At the r²SCAN on HSE06 geometries level, C on Al's site in wurtzite AlN (P63mc) (charge +2, spin 1/2, about Cs symmetry, nucleus: Al with 4 N at 1.86 to 1.88 Å, 1.88 Å from the atom with the most spin, mean of 2 alike) (remark: the isotropic part lacks core polarization) shows an isotropic hyperfine parameter a for ²⁷Al of -29.9 MHz and a b(²⁷Al) = (A∥ − A_iso)/2 of 0.96 MHz. At the HSE level, the Al self-interstitial (Al_{i}) in alpha-Al2O3 (charge 0, spin 1/2, about C3 symmetry, nucleus: Al with 3 O at 1.80 Å and 1 Al at 2.24 Å, part of the defect, 2.42 Å from the atom with the most spin) (remark: the state is in doubt; the isotropic part lacks core polarization) shows an isotropic hyperfine parameter a for ²⁷Al of 385 MHz and a b(²⁷Al) = (A∥ − A_iso)/2 of 44.0 MHz.